According to GGA-PBEsol, a hafnium atom occupying a tantalum lattice site (Hf_Ta) in TaW7 in No. 200 (1 out of 8) (remark: doubtful) has a density of states within about 0.4 eV of the Fermi level of 0.514 states/eV per atom.
At the HSE06 hybrid DFT level, the (11-20) surface of Mg4Au3Cu in R-3m (6.8 Å film) shows a computed band gap of 0.00 eV.
According to GGA-PBEsol, Ca2Mn3FeC4 in No. 5 has a formation energy of -0.21 eV per atom.
According to r²SCAN+rVV10, the (110) face of MoCr4 in No. 87 (slab thickness = 9.1 Å) has a work function of 3.95 eV.